DFT results

Formula & Symmetry & Case & Method & Remark & Result \\
\hline
non-crystalline In–Ga–Zn oxide with [In]:[Ga]:[Zn] = 4:1:1 & - & O atom (bonded to 3 In; 3.07 Å from the defect) at an O vacancy (charge 0; the missing O was bonded to 3 In and 1 Zn; nearest metals Zn at 1.9 Å, In at 2.0 Å, In at 2.1 Å, In at 2.3 Å and In at 3.7 Å) & r2SCAN meta-GGA & such values missed their lab check; a learned potential made the glass; it may ionize in a larger cell; the sign means little, as η is near 1 & quadrupole coupling C_Q of ¹⁷O 2.35 MHz; field-gradient asymmetry η 0.92 \\
hydroxylated HfO$_{2}$ (monoclinic) ($\bar{1}$11), 2.3 terminal + 2.3 bridging OH/nm^2 & - & reaction O-H* + Hf(MeCp)2Me(OMe) → O-Hf(MeCp)Me(OMe)* + MeCpH (first ligand exchange), 1.31 nm² cell & r2SCAN+rVV10 & - & zero-point correction to the adsorption energy before reaction -0.05 eV; zero-point correction to the reaction energy (from the separated reactants to the separated products) -0.05 eV \\
clean Ru(0001) surface after uptake of 11.9 Br atoms/nm² & - & removal of one surface atom as RuBr2(g), 0.76 nm² cell & rev-vdW-DF2//r2SCAN+rVV10 & not checked against measurements; a rebuilt layer, which a real surface needn't reach; an upper bound & removal energy (at the easiest site found, with any ligands taken from the surface) 2.67 eV \\
bixbyite In$_{2}$O$_{3}$ & Ia$\bar{3}$ & tin atom occupying an indium lattice site ($\mathrm{Sn_{In}}$), S6-symmetric In site, charge +1 & r2SCAN meta-GGA & - & distance from Sn to O (the 6 nearest O) 2.09 Å; stretching force constant between Sn and O (the 6 nearest O) 6.5 eV/Å² \\
Ta-O bond breaking by HF(aq) in Ta$_{2}$O$_{5}$ modeled as a TaO(OH)$_{2}$-OTaO(OH)$_{2}$ cluster & - & 3 further explicit waters, etchant at 1 mol/L, a path on which the metal first binds the new group & PBE0-D3(BJ)/SMD//B3LYP-D4 & this method missed its lab check; includes the metal's uptake of water; the metal may hold too few waters; forms with a further bridge, which can be much lower, were left out & Gibbs energy of the reactant complex relative to the separated reactants (25 °C) -32.3 kJ/mol; Gibbs energy of the first transition state relative to the separated reactants (Ta-F forms, 25 °C) -10.3 kJ/mol; Gibbs energy of the first intermediate relative to the separated reactants (with the bond whole and a new group other than water on the metal, 25 °C) -101.5 kJ/mol; Gibbs energy of the second transition state relative to the separated reactants (2 H transfers, 25 °C) -38.0 kJ/mol; Gibbs energy of the second intermediate relative to the separated reactants (with the bond whole and a new group other than water on the metal, 25 °C) -73.8 kJ/mol; Gibbs energy of the third transition state relative to the separated reactants (Ta-O breaks, 25 °C) -19.1 kJ/mol \\
gaseous MoH(CO) & - & name: carbonylhydridomolybdenum & ωB97M-V//ωB97X-D3(BJ) & not checked against measurements & vertical ionization energy 7.83 eV; adiabatic ionization energy 6.98 eV; vertical electron affinity 0.67 eV \\
Ir(111) whose terrace holds 1.0 Br atoms per nm² & - & etch step *IrBr2 + *Br → IrBr3(g) (the Ir is an adatom, and takes Br from the terrace), 1.02 nm² cell & RPBE//r2SCAN+rVV10 & not checked against measurements; a higher saddle may lie on the way; the open-shell product is less sure & overall barrier (largest rise from any state to a later one, desorption included) 2.90 eV \\
gaseous CoCp(CO)2 & - & name: dicarbonyl(cyclopentadienyl)cobalt & ωB97X-D3(BJ) & - & zero-point energy 2.797 eV \\
V_O–Cl complex near the a-Al$_{2}$O$_{3}$/a-InGaZnO$_{4}$ interface & - & 0.2 Å into the amorphous InGaZnO4 from interface 1 & HSE06 hybrid DFT & one site in one model; a lower structure may be missing; not checked against measurements & binding energy (positive if bound) relative to a free Cl atom (Fermi level at the VBM of amorphous InGaZnO4) 0.17 eV; binding energy (positive if bound) relative to a free Cl atom (Fermi level at mid-gap of amorphous InGaZnO4) 1.48 eV; binding energy (positive if bound) relative to a free Cl atom (Fermi level at the CBM of amorphous InGaZnO4) 2.79 eV \\
reaction SiCH3* + H* → CH4* + Si* on Si-terminated C54-TiSi2(111) & - & - & r2SCAN+rVV10//rev-vdW-DF2 & the same calculation in rev-vdW-DF2 missed its lab check & activation barrier from the separately adsorbed reactants 2.33 eV \\
the reaction Ti(CH3CH(CH3)O)2(NH2)* + H* → Ti(CH3CH(CH3)O)(NH2)* + CH3CH(CH3)OH* on N/Ti-terminated TiN(100) & - & - & r2SCAN+rVV10//rev-vdW-DF2 & this method puts whole depositions too far uphill & reaction energy (each species adsorbed separately) 1.37 eV \\
non-crystalline In–Ga–Zn oxide with [In]:[Ga]:[Zn] = 1:3:6 & - & O atom (neighbours Zn at 1.91 Å (which has 3 O), Ga at 1.93 Å (4 O), Zn at 1.99 Å (4 O), Zn at 2.17 Å (4 O); 2.67 Å from the defect) at an O vacancy (charge 0; the missing O was bonded to 1 Ga and 3 Zn; nearest metals Zn at 1.5 Å, Ga at 1.5 Å, Zn at 2.0 Å, Zn at 2.3 Å and Zn at 3.4 Å) & HSE06 on r2SCAN geometries & such values missed their lab check; a learned potential made the glass & quadrupole coupling C_Q of ¹⁷O 3.79 MHz; field-gradient asymmetry η 0.38 \\
amorphous Al$_{2}$O$_{3}$ with 7.2 OH per 100 Å² of surface & - & reaction [C4H7O2]* + Mo(CO)6 → [C4H7O2]Mo(CO)5* + CO at a full inhibitor layer of butanoic acid (bound by nPrCOOH + OH* → C4H7O2* + H2O; 4.5 per nm²), less one molecule per cell,, 1.11 nm² cell & HSE06-D3(BJ)//r2SCAN+rVV10 & not checked against measurements; an unconfirmed saddle; one patch of a glass that a learned potential made; the reference layer relaxed to a lower form; the slab has a lower form & transition-state energy (relative to the separated reactants) 0.87 eV; activation barrier (from the adsorbed state) 1.75 eV \\
rutile GeO2 & P42/mnm & interstitial Ta & r2SCAN with HSE06 band edges & a lower state may be missing; a further charge may be stable & highest stable charge 5 e; lowest stable charge 1 e \\
gaseous Cu(mmp)2 & - & mmp: 1-methoxy-2-methyl-2-propoxo & ωB97M-V//PBE0-D3(BJ) & - & ground-state spin multiplicity 2 \\
a-Ga-Zn-O (cation ratio Ga:Zn = 5:1) & - & Ga atom (with a share of the trapped electrons; neighbours O at 1.88, 1.91 and 2.01 Å; nearest metal Ga at 2.64 Å; 1.57 Å from the defect) at an O vacancy (charge 0; the missing O was bonded to 3 Ga; nearest metals Ga at 1.6 Å, Ga at 1.6 Å, Ga at 2.3 Å, Ga at 3.3 Å and Ga at 3.7 Å) & HSE06 on r2SCAN geometries & such values missed their lab check; a learned potential made the glass & quadrupole coupling C_Q of ⁷¹Ga -23.5 MHz; field-gradient asymmetry η 0.80 \\
bulk AlF3 & R-3c & etch reaction AlF3(s) + Hacnac(g) → AlF2(acnac)(g) + HF(g) (acnac = 4-iminopent-2-en-2-olate) & RPBE//r2SCAN+rVV10 & only r2SCAN+rVV10 has a lab check's verdict & overall reaction energy per atom removed 1.02 eV \\
a-Ga-Zn-O (cation ratio Ga:Zn = 2:1) & - & Ga atom (bonded to 5 O; 3.88 Å from the defect) at an O vacancy (charge 0; the missing O was bonded to 3 Ga; nearest metals Ga at 1.4 Å, Ga at 1.6 Å, Ga at 2.3 Å, Zn at 3.2 Å and Ga at 3.3 Å) & HSE06 on r2SCAN geometries & such values missed their lab check; a learned potential made the glass & quadrupole coupling C_Q of ⁷¹Ga -17.0 MHz \\
rubidium–lanthanum neutral-atom pair in isolation & - & lowest electronic state found, spin-unrestricted & scalar-relativistic ωB97M-V & unlike r2SCAN's & net number of unpaired spins (0.6 Å apart) 2; net number of unpaired spins (1.2 Å apart) 0.00; net number of unpaired spins (1.3 Å apart) 0.00; net number of unpaired spins (1.5 Å apart) 2; net number of unpaired spins (1.6 Å apart) 2 \\
an isolated pair of neutral Ru and Ir atoms & - & lowest electronic state found, head-on collision, by centre-of-mass energy & scalar-relativistic PBE0 & not checked against measurements; lacks spin-orbit coupling, which matters here & distance of closest approach (at 1 eV) 1.754 Å; distance of closest approach (at 3 eV) 1.687 Å; distance of closest approach (at 10 eV) 1.554 Å; distance of closest approach (at 30 eV) 1.387 Å; distance of closest approach (at 100 eV) 1.169 Å \\
hydroxylated β-Ga$_{2}$O$_{3}$(010) (5.8 terminal OH/nm², 5.8 bridging OH/nm²) & - & surface O atom (bonded to 2 Ga, and to Hf of the adsorbate; 1.8 Å below the adsorbate-free surface's top heavy atom) beside the adsorbed product of the step O-H* + HfCl4 → O-HfCl3* + HCl, coverage 0.73 per nm² & PBEsol ΔSCF on r2SCAN+rVV10 geometries & its lab check passed, but had no case like this; the product may have lower forms & core-level O 1s binding energy (from the vacuum level of the adsorbate-free surface, calibrated to one measured line) 536.00 eV; core-level O 1s binding-energy shift (relative to the substrate's own line) 0.23 eV \\
strontium-doped ZrO$_{2}$ in the polar Pca2_1 phase, Sr on 3.12% of cation sites with compensating V_O on 1.56% of O sites & - & stress-free, one quasi-random Zr31SrO63 cell, uniform polarization reversal with the polar and spacer layers swapping roles & r2SCAN meta-GGA & the same calculation in r2SCAN+rVV10 missed its lab check; real films switch at far lower fields & intrinsic coercive field from the path's steepest slope (forward) 8.5 MV/cm; intrinsic coercive field from the path's steepest slope (backward) 7.0 MV/cm \\
B19 AuCd & Pmma & - & HSE06 hybrid DFT & not checked against measurements & Fermi surface area summed over both spins 32.4 Å⁻²; mean Fermi velocity 16.9 ×10⁵ m/s; density of states at the Fermi level 0.229 states/(eV atom) \\
a-Si:H with C_H = 10 at.% (simulation cell: H$_{12}$Si$_{108}$) & - & reaction Si-Si + NH3 → Si-NH2 + H-Si of one molecule with one Si-Si bond, at one 2.33 Å bond picked as typical, with the attacked Si bonded to 4 Si, and the leaving Si to 4 Si at angles of 98°, 99° and 102° to the bond & rev-vdW-DF2 on r2SCAN+rVV10 geometries & not checked against measurements; a learned potential made the glass; some cells of the glass have a lower form & energy of the molecule beside the bond before it reacts (relative to the free gas and the empty glass) -0.11 eV \\